Computed values

We ran r2SCAN+rVV10 on a t-HfO2 (001) slab in vacuum (P42/nmc, 2 cation layers) (indexed on a 3.6 × 3.6 × 5.2 Å cell, bare, held to its symmetry) (remark: not checked against measurements; keeps its phase only while its symmetry is held) and found that its mean cation Bader charge in cation layer 1 (counted from the surface, mean of both faces) is 2.58 e. When a freestanding (111)-oriented Hf0.5Zr0.5O2 thin film 5 cation layers thick, cut from the ferroelectric orthorhombic Pca2_1 phase (polar axis c, Hf and Zr in alternate planes, with 1 × (Cl⁻ added on the positive face and H⁺ added on the negative face) per 45 Å² cell) is calculated with r2SCAN+rVV10 (remark: not checked against measurements), the mean cation Bader charge in cation layer 1 (counted from the polarization's positive face) is 2.64 e, the mean cation Bader charge in cation layer 2 (counted from the polarization's positive face) is 2.67 e, the mean cation Bader charge in cation layer 3 (counted from the polarization's positive face) is 2.67 e, the mean cation Bader charge in cation layer 4 (counted from the polarization's positive face) is 2.68 e and the mean cation Bader charge in cation layer 5 (counted from the polarization's positive face) is 2.65 e. We ran r2SCAN+rVV10 on a free-standing (111) film of 5 cation layers cut from non-polar orthorhombic (Pbcn) ZrO2 (indexed on a 5.0 × 5.6 × 5.2 Å cell, with 4 H2O taken up on each face per 48 Å² cell) (remark: not checked against measurements; the Pbcn crystal isn't quite a minimum) and found that its mean cation Bader charge in cation layer 1 (counted from the surface, mean of both faces) is 2.69 e, its mean cation Bader charge in cation layer 2 (counted from the surface, mean of both faces) is 2.69 e and its mean cation Bader charge in cation layer 3 (counted from the surface, mean of both faces) is 2.69 e. We ran r2SCAN+rVV10 on a free-standing θ-Al2O3(100) slab (C2/m) with 6 cation layers (indexed on a 11.8 × 2.9 × 5.6 Å cell, in-plane lattice relaxed, with areas as cut, bare) (remark: not checked against measurements) and found that its mean cation Bader charge in cation layer 1 (counted from the surface, mean of both faces) is 2.50 e, its mean cation Bader charge in cation layer 2 (counted from the surface, mean of both faces) is 2.50 e and its mean cation Bader charge in cation layer 3 (counted from the surface, mean of both faces) is 2.50 e.